First-principles data

The Hf-H pair (Hf_Al–H_i) in theta-Al2O3 (charge state -2, Cs symmetry) was studied in PBEsol at r²SCAN's lattice, where its mean H–Al distance over 2 neighbors of the defect H atom in a 100-site cell with one k-point equals 1.777 Å.